Calculated properties

Ti adatom on free-standing 1H-MoSe$_{2}$ monolayer with a Mo monovacancy was studied in r2SCAN+rVV10 (remark: this method missed its lab check), where its E$_{bind}$ at the most favourable binding site, free-atom reference, positive when bound equals 11.43 eV, its most favorable site energy measured from bulk titanium equals -6.56 eV and its energy change from an adatom on the pristine sheet to the most stable site equals -9.45 eV.

one silver atom on free-standing monolayer 1H-MoS$_{2}$ with oxygen in place of one sulfur of the upper face was studied in r2SCAN+rVV10 (remark: this method missed its lab check), where its E$_{bind}$ at the most favourable binding site, free-atom reference, positive when bound equals 0.93 eV, its E$_{TS}$ − E$_{free}$ atom for penetration through the sheet equals 5.22 eV, its most favorable site energy measured from bulk silver equals 2.23 eV, its relative energy of the pass-through transition state (zero: Ag atom in its bulk) equals 8.38 eV, its energy change from an adatom on the pristine sheet to the most stable site equals -0.07 eV and its E$_{TS}$ for penetration vs. adatom on the pristine sheet equals 6.09 eV.

The Ag-H pair (Ag on Cu's site and interstitial H) in cubic Cu in Fm$\bar{3}$m (3.12 Å pair in a 108-site cell, 3 host atoms common to both first shells, H–Cu coordination number 6) was studied in PBEsol on rescaled r2SCAN geometries (remark: not checked against measurements), where its binding energy E$_{b}$ (positive values indicate an attractive interaction) equals 0.014 eV.

isolated Sc atom on a suspended pristine 1T-PtS$_{2}$ monolayer was studied in HSE06+rVV10 on r2SCAN+rVV10 geometries (remark: the same calculation in r2SCAN+rVV10 missed its lab check), where its E$_{bind}$ at the most favourable binding site, free-atom reference, positive when bound equals 5.77 eV and its E$_{TS}$ − E$_{free}$ atom for penetration through the sheet equals -3.52 eV.

one Mn adatom on free-standing graphene with a ring vacancy, i.e. six atoms of one hexagon missing was studied in r2SCAN+rVV10 (remark: this method missed its lab check), where its E$_{bind}$ at the most favourable binding site, free-atom reference, positive when bound equals 6.20 eV, its most favorable site energy measured from bulk manganese equals -2.74 eV and its energy change from an adatom on the pristine sheet to the most stable site equals -5.79 eV.

Within r2SCAN+rVV10, one magnesium atom on an unsupported 1T-ZrS$_{2}$ monolayer with two sulfur vacancies, one on each side, at the closest possible distance (remark: this method missed its lab check; the empty opening is metastable) is found to have an E$_{bind}$ at the most favourable binding site, free-atom reference, positive when bound of 1.75 eV, an E$_{TS}$ − E$_{free}$ atom for penetration through the sheet of -0.17 eV, a most favorable site energy measured from bulk magnesium of 0.06 eV, a relative energy of the pass-through transition state (zero: Mg atom in its bulk) of 1.64 eV, an energy change from an adatom on the pristine sheet to the most stable site of 0.25 eV and an E$_{TS}$ for penetration vs. adatom on the pristine sheet of 1.83 eV.

Within DFT (r2SCAN), the Pt-Pt pair (Pt on Ni's site) in orthorhombic NiSi in Pnma (MnP prototype, 96-site cell, d$_{pair}$ = 3.88 Å, d$_{sites}$ = 3.85 Å, 2 host atoms neighboring both defects) (remark: not checked against measurements) is found to have a binding energy E$_{b}$ (positive values indicate an attractive interaction) of -0.017 eV.

Within rev-vdW-DF2 on r2SCAN+rVV10 geometries, one Rh atom on free-standing monolayer h-BN with a 21.8° tilt boundary of pentagons and heptagons, with B-B bonds (remark: the same calculation in r2SCAN+rVV10 missed its lab check) is found to have an E$_{bind}$ at the most favourable binding site, free-atom reference, positive when bound of 2.72 eV, an E$_{TS}$ − E$_{free}$ atom for penetration through the sheet of 0.35 eV, an energy change from an adatom on the pristine sheet to the most stable site of -1.39 eV and an E$_{TS}$ for penetration vs. adatom on the pristine sheet of 1.67 eV.

a single Ru atom on unsupported pristine single-layer graphene at 4% equibiaxial tensile strain was studied in HSE06+rVV10 on r2SCAN+rVV10 geometries (remark: the same calculation in r2SCAN+rVV10 missed its lab check), where its E$_{bind}$ at the most favourable binding site, free-atom reference, positive when bound equals 1.87 eV and its E$_{TS}$ − E$_{free}$ atom for penetration through the sheet equals 4.80 eV.

one Y atom on a free-standing h-BN sheet, one layer thick, with a 21.8° grain boundary built from 5-7 dislocation cores with B-B bonds was studied in RPBE on r2SCAN+rVV10 geometries (remark: the same calculation in r2SCAN+rVV10 missed its lab check), where its E$_{bind}$ at the most favourable binding site, free-atom reference, positive when bound equals 1.16 eV, its E$_{TS}$ − E$_{free}$ atom for penetration through the sheet equals 2.75 eV, its energy change from an adatom on the pristine sheet to the most stable site equals -1.22 eV and its E$_{TS}$ for penetration vs. adatom on the pristine sheet equals 2.70 eV.

The Mg-O pair (Mg on Al's site and interstitial O) in cubic Al in Fm$\bar{3}$m (3.34 Å pair in a 108-site cell, 2 host atoms common to both first shells, O–Al coordination number 4) was studied in DFT (r2SCAN) (remark: not checked against measurements; may not be converged with the k-mesh), where its binding energy E$_{b}$ (positive values indicate an attractive interaction) equals -0.023 eV.

isolated Bi atom on a suspended pristine 1T-PtS$_{2}$ monolayer was studied in RPBE on r2SCAN+rVV10 geometries (remark: the same calculation in r2SCAN+rVV10 missed its lab check; may not be converged), where its E$_{bind}$ at the most favourable binding site, free-atom reference, positive when bound equals 0.08 eV and its E$_{TS}$ − E$_{free}$ atom for penetration through the sheet equals 2.32 eV.

Within RPBE on r2SCAN+rVV10 geometries, Na adatom on free-standing single-layer 1T-PtSe$_{2}$ with a V_Pt monovacancy (remark: the same calculation in r2SCAN+rVV10 missed its lab check; a much deeper state that heals the lattice may be missing) is found to have an E$_{bind}$ at the most favourable binding site, free-atom reference, positive when bound of 1.94 eV and an energy change from an adatom on the pristine sheet to the most stable site of -0.71 eV.

single Mo atom on freestanding 1H-phase WSe$_{2}$ monolayer with both Se atoms removed from each of two neighbouring columns was studied in HSE06+rVV10 on r2SCAN+rVV10 geometries (remark: the same calculation in r2SCAN+rVV10 missed its lab check), where its E$_{bind}$ at the most favourable binding site, free-atom reference, positive when bound equals 4.75 eV, its E$_{TS}$ − E$_{free}$ atom for penetration through the sheet equals -3.57 eV, its energy change from an adatom on the pristine sheet to the most stable site equals -3.99 eV and its E$_{TS}$ for penetration vs. adatom on the pristine sheet equals -2.81 eV.

Hf adatom on free-standing 1H-WSe$_{2}$ monolayer with a W monovacancy was studied in HSE06+rVV10 on r2SCAN+rVV10 geometries (remark: the same calculation in r2SCAN+rVV10 missed its lab check), where its E$_{bind}$ at the most favourable binding site, free-atom reference, positive when bound equals 13.85 eV and its energy change from an adatom on the pristine sheet to the most stable site equals -12.20 eV.

Within r2SCAN+rVV10, single Sr atom on freestanding 1H-WS$_{2}$ monolayer with one S vacancy in the top S layer (remark: this method missed its lab check) is found to have an E$_{bind}$ at the most favourable binding site, free-atom reference, positive when bound of 3.79 eV, an E$_{TS}$ − E$_{free}$ atom for penetration through the sheet of 6.56 eV, a most favorable site energy measured from bulk strontium of -1.82 eV, a relative energy of the pass-through transition state (zero: Sr atom in its bulk) of 8.54 eV, an energy change from an adatom on the pristine sheet to the most stable site of -2.54 eV and an E$_{TS}$ for penetration vs. adatom on the pristine sheet of 7.81 eV.